Simulation summary

amorphous HfO2 with 6.7 OH per nm², surface O atom (bonded to 3 Hf; 3.9 Å below the adsorbate-free surface's top heavy atom) beside intact adsorbed NbCl5, coverage 0.84 per nm² by r2SCAN+rVV10 (remark: one small patch, and a learned potential made the glass; a bond of the surface opens) => length of the shortest oxygen–hafnium bond 2.00 angstrom, longest O–Hf bond length 2.17 angstrom